DFT results

- ZrGeSi2O8 in P3, at 8 GPa: WC computed band gap 4.9 eV
- ordered Na₀.₅Li₀.₅ScTe₂ in P4/mmm, #123: PBE formation energy per atom -1.0 eV/atom